Crystal  Symmetry  System  observed  Method  Remark  Ionization potential [eV]
ordered In0.5Ga0.5Se  P3m1, #156  two-dimensional structure, number of layers: 2  -  r2SCAN+D3(BJ)  -  5.93
(0 1 0) Ag2SnTe3 surface  Fdd2, #43  20.3 Å thick layer  -  PBEsol  -  4.85
(1 0 1) SrBe2P2 surface  I4/mmm, #139  10.5 Å thick layer  -  HSE06  -  5.22
(0 1 0) Ga3Al3Sb2PAs3 surface  Cm, #8  6.1 Å thick layer  -  HLE16  -  6.41
SnI2O6F2  -  P substituting for O (site 1 of 3) in a sheet, 1 in 18  -  HISS  doubtful  7.59
(11-20) BaAlSnH surface  P3m1, #156  4.6 Å thick layer  -  LDA  -  3.93
(11-20) FrKCl2 surface  R-3m, #166  11.7 Å thick layer  -  HSE06  -  6.37
(10-10) CoAlF6 surface  R-3, #148  7.2 Å thick layer  -  HSEsol  doubtful: this k-mesh is coarse for a metal  10.76
(11-20) Na3SmBr6 surface  R-3, #148  3.7 Å thick layer  -  PBEsol+SOC  -  6.01
(0 1 0) ordered K0.6Na0.4I surface  Immm, #71  6.8 Å thick layer  -  r2SCAN  -  6.08
WO2F2  -  two-dimensional structure  -  r2SCAN  doubtful  9.44
Bi2O2Se  C2/c  (001) surface, 11.5 Å film  Bi2O2Se (I4/mmm): ionisation energy 5.1 eV (n-type, valence band level)  vdW-DF3-opt1  -  6.23
(1 1 0) MgMnF4 surface  C2/c, #15  9.2 Å thick layer  -  r2SCAN+rVV10  -  5.70
GaAl2AsSb2  I-4m2  (100) surface, 10.6 Å film  -  r2SCAN+D3(BJ)-ATM  -  4.95
Na2ZnSiSe4  I-4  (100) surface, 13.3 Å film  -  LDA  -  5.85
(11-20) InAl3N2P2 surface  P3m1, #156  8.8 Å thick layer  -  r2SCAN  -  4.86
(1 1 0) Li2CaBr4 surface  C2/m, #12  8.1 Å thick layer  -  TASK  -  7.50
RaS2  C2/c  (010) surface, 9.6 Å film  -  optB86b-vdW  -  4.44
(11-20) ordered Hg0.75Zn0.25Te surface  R3m, #160  6.8 Å thick layer  -  PBEsol+D3  -  4.98
NaAlPo2  I4/mcm  (101) surface, 10.7 Å film  -  r2SCAN  -  5.10
tetragonal antiperovskite Li2HOCl  -  two-dimensional structure, 1-layer slab  -  LDA  doubtful  8.71
Al2Si2O7  -  slab model of the (010) surface, around 12 Å in thickness, indices relative to the ordered structure's axes  -  r2SCAN  -  7.86
MgPb2SSe2  Imm2  (010) surface, 8.8 Å film  -  HSE06  -  4.50
KGeF3  -  slab model of the (100) surface, around 14 Å in thickness, indices relative to the ordered structure's axes, outermost K exchanged for Na  -  HISS  -  6.99